Task: estimate the r2SCAN result for the (10-10) surface of Hf3V2Si3 (P63/mcm, #193).
Answer: work function 4.8 eV

Q: What does r2SCAN give for the neutral indium vacancy in Y19Ir4In17 (P4/m, #83) (In-rich)?
A: The formation energy is 1.7 eV.

Task: estimate the r2SCAN result for PdCu3 (P63/mmc, #194).
Answer: formation energy -0.1 eV/atom

Q: What does r2SCAN+rVV10 give for CsAg2VSe4 (Ama2) (elements: metals)?
A: The energy of the cheapest swap of two unlike atoms is 1.32 eV.

Task: estimate the r2SCAN+rVV10, against HSE06's band edges result for phosphorus replacing sulfur in ordered ZnSe0.125S0.875 (Pm, #6).
Answer: dopant acceptor level above the valence-band top 0.80 eV and defect's deepest level, from the nearer band edge 0.80 eV

Task: estimate the a learned potential, on slabs that it relaxed and DFT didn't result for La3Al5O12 (Ia-3d, #230).
Answer: mean surface energy of the equilibrium shape, from slabs that a learned potential relaxed and DFT didn't 1.52 J/m², share of the equilibrium shape on its main form of face, from slabs that a learned potential relaxed and DFT didn't 81 %, flatness of the equilibrium shape, from slabs that a learned potential relaxed and DFT didn't 1, elongation of the equilibrium shape, from slabs that a learned potential relaxed and DFT didn't 1 and sphericity of the equilibrium shape, from slabs that a learned potential relaxed and DFT didn't 0.94

Task: estimate the HSE06 result for BiSc4IrSb4I30 (P1, #1).
Answer: theoretical band gap 2.8 eV

Task: estimate the r2SCAN+rVV10 result for AsS2 (C2221, #20).
Answer: formation energy 0.0 eV/atom

Q: What does r2SCAN give for Sm3IrIn5 (P-62m, #189)?
A: The shear modulus is 45 GPa and the Young's modulus is 113 GPa.

Q: What does derived from HSE06, and from the study of a defect (r2SCAN, against HSE06's band edges, with one trapped carrier's self-interaction removed) give for zirconium replacing scandium in BaSrScO3Cl (P-421m, #113)?
A: The formation energy of the ionised donor at the conduction-band bottom is 1.47 eV.

Q: What does r2SCAN give for MgRu (P4/nmm, #129)?
A: The density is 6.31 g/cm³, the energy above competing phases is 102 meV/atom, the cohesive energy is 4.02 eV/atom and the states at Fermi level is 0.60 per eV per atom.

Q: What does r2SCAN+rVV10 give for NaCaHO (P21/m, #11)?
A: The formation energy is -1.8 eV/atom.